CdSnGeAsP (P1) / r2SCAN meta-GGA / number of 4p electrons per arsenic atom in filled states: 3.7 / DOS-weighted average of E − EF over occupied As 4p states: -3.42 eV / number of 3p electrons per phosphorus atom in filled states: 3.8 / DOS-weighted average of E − EF over occupied P 3p states: -3.75 eV
Ba₂CaBiO₅ (Cmc2₁) / r2SCAN meta-GGA / number of 5p electrons per barium atom in filled states: 5.9 / DOS-weighted average of E − EF over occupied Ba 5p states: -11.81 eV / number of 6s electrons per bismuth atom in filled states: 1.4 / DOS-weighted average of E − EF over occupied Bi 6s states: -9.36 eV / number of 6p electrons per bismuth atom in filled states: 1.3 / DOS-weighted average of E − EF over occupied Bi 6p states: -4.75 eV
SrCa₅Au₆ (Cmmm) / r2SCAN meta-GGA / number of 5d electrons per gold atom in filled states: 9.9 / DOS-weighted average of E − EF over occupied Au 5d states: -4.72 eV
Ti₂PdPtCu₂Al₂ (P4̄m2) / r2SCAN meta-GGA / number of 3d electrons per copper atom in filled states: 9.7 / DOS-weighted average of E − EF over occupied Cu 3d states: -3.38 eV / number of 3p electrons per aluminum atom in filled states: 2.7 / DOS-weighted average of E − EF over occupied Al 3p states: -3.51 eV
V₁₂Al₃Sn (Pmmm) / r2SCAN meta-GGA / number of 3d electrons per vanadium atom in filled states: 4.0 / DOS-weighted average of E − EF over occupied V 3d states: -1.43 eV / number of 3p electrons per aluminum atom in filled states: 2.6 / DOS-weighted average of E − EF over occupied Al 3p states: -2.60 eV / number of 5s electrons per tin atom in filled states: 1.3 / DOS-weighted average of E − EF over occupied Sn 5s states: -8.65 eV
MgGa₂SnO₆ (R3) / r2SCAN meta-GGA / number of 5p electrons per tin atom in filled states: 0.9 / Sn 5p-band center vs. VBM (occupied states): -3.39 eV / number of 2p electrons per oxygen atom in filled states: 5.1 / O 2p-band center vs. VBM (occupied states): -1.98 eV
FePd3Sb8 (R-3) / r2SCAN meta-GGA / number of 5p electrons per antimony atom in filled states: 3.3 / DOS-weighted average of E − EF over occupied Sb 5p states: -3.01 eV
NbVC (P3m1) / r2SCAN meta-GGA / number of 4d electrons per niobium atom in filled states: 4.1 / DOS-weighted average of E − EF over occupied Nb 4d states: -2.72 eV / number of 3d electrons per vanadium atom in filled states: 3.8 / DOS-weighted average of E − EF over occupied V 3d states: -2.20 eV / number of 2p electrons per carbon atom in filled states: 3.2 / DOS-weighted average of E − EF over occupied C 2p states: -4.38 eV